Formula	Space group	Case	Theory	Remark	Formation energy [eV per atom]
NbMoSiC3	P3m1	P3m1 order with 21% unlike pairs	PBEsol	-	0.2
ZnTiF6	P-31c	-	OFR2	-	-3.0
Cd2AuGaSe4	I-42m	-	PBEsol	-	-0.4
ordered Hf0.5Ti0.5SSe	P-3m1	-	HSE06+D3(BJ)	doubtful: it includes the strain energy of another functional's geometry	-1.5
Au2CuAgIn4Te8	Amm2	-	PET-OMat-S+D3(BJ) (machine-learned potential)	-	-0.2
MnFe2Co	I4/mmm	-	PBEsol	doubtful	0.0
Au4Ni3	Cm	-	optB88-vdW	doubtful: it includes the strain energy of another functional's geometry	0.2
Li2TlAsI6	R-3	-	HSE06	-	-0.8
Cd4SnSe5	I4/mmm	-	r2SCAN	-	-0.6
Y3Cu4Al2	C2/m	-	PET-OMat-S (machine-learned potential)	-	-0.4
BAl2P2As	P3m1	-	SevenNet-0 (machine-learned potential)	-	-0.3
Pb2BeCd3Se6	P3m1	-	r2SCAN	-	-0.6